Computed values

* CsCl-type PuRu (Pm-3m): DFT (r2SCAN) Pu-site μ_spin magnitude (incl. SOC) 4.39 μB, Ru-site μ_spin magnitude (incl. SOC) 0.83 μB, total spin magnetization with SOC 4.10 μB per formula unit
* Li2UNp2S6 (#12): DFT (r2SCAN) U-site μ_spin magnitude (incl. SOC) 1.95 μB, Np-site μ_spin magnitude (incl. SOC) 3.40 μB, total spin magnetization with SOC 9.64 μB per formula unit
* Ra2CuAmO6 (#139): DFT (r2SCAN) Cu-site μ_spin magnitude (incl. SOC) 0.52 μB, Am-site μ_spin magnitude (incl. SOC) 3.14 μB
* KYb2F7 (#65): DFT (r2SCAN) Yb-site μ_spin magnitude (incl. SOC) 0.89 μB, total spin magnetization with SOC 1.84 μB per formula unit
* RaPa2S5 (#140): r2SCAN+rVV10 Pa-site μ_spin magnitude (incl. SOC) 0.70 μB, total spin magnetization with SOC 1.87 μB per formula unit
* EuSb2O6 (#162): DFT (r2SCAN) Eu-site μ_spin magnitude (incl. SOC) 6.60 μB
* RbKNp2Cl8 (#2): r2SCAN+U Np-site μ_spin magnitude (incl. SOC) 3.55 μB, total spin magnetization with SOC 7.76 μB per formula unit
* Th2Cr2C3 (C2/m): DFT (r2SCAN) Cr-site μ_spin magnitude (incl. SOC) 1.31 μB
* RbCa2PuCl8 (#10): r2SCAN+U Pu-site μ_spin magnitude (incl. SOC) 4.56 μB, total spin magnetization with SOC 4.86 μB per formula unit
* CaUP2 (#166): DFT (r2SCAN) U-site μ_spin magnitude (incl. SOC) 1.77 μB
* K2PaF6 (#136): DFT (r2SCAN) Pa-site μ_spin magnitude (incl. SOC) 0.74 μB, total spin magnetization with SOC 0.95 μB per formula unit
* NaTl3U2S6 (C2/m): r2SCAN+rVV10 U-site μ_spin magnitude (incl. SOC) 1.70 μB, total spin magnetization with SOC 3.73 μB per formula unit
* LaFeIrSi2 (#119): DFT (r2SCAN) Fe-site μ_spin magnitude (incl. SOC) 1.77 μB
* NaLiReBr6 (#163): r2SCAN+rVV10 Re-site μ_spin magnitude (incl. SOC) 1.91 μB
* Rb4CdNp3O12 (Im-3m): DFT (r2SCAN) Np-site μ_spin magnitude (incl. SOC) 0.90 μB
* Tl2PbCrCl6 (#2): r2SCAN+U+rVV10 Cr-site μ_spin magnitude (incl. SOC) 3.42 μB